With HSE06 ΔSCF, we obtain for a Si atom (bonded to 1 H at 1.58 Å, 1 O at 1.63 Å and 2 Si at 2.34 to 2.37 Å; bonded to the added H; 2.4 Å into the Si from the interface) at interstitial H (charge +1; 1.9 Å into the Si from the interface) in a stack of (001)Si/SiO2 structure (model no. 2) (remark: atoms' shifts narrowly missed their lab check; one small model of the interface; the frozen core made Si's shifts 12% too large in test molecules) a ΔE_B(Si 2p) referenced to the mean E_B inside the Si without the defect of 2.06 eV.

Calculations on the N–Bi complex (N_i–Bi_Si) in Si (charge +2, atom: Si with 1 N at 1.74 Å, 2 Si at 2.32 Å and 1 Bi at 2.77 Å, 1.7 Å from the defect) with PBEsol ΔSCF on r2SCAN geometries (remark: such values missed their lab check; one k-point can split like atoms by about 0.3 eV; the frozen core may make Si's shifts 10 to 20% too large) yield a Si 2p core-level binding energy shift from the defect-free crystal of 1.47 eV.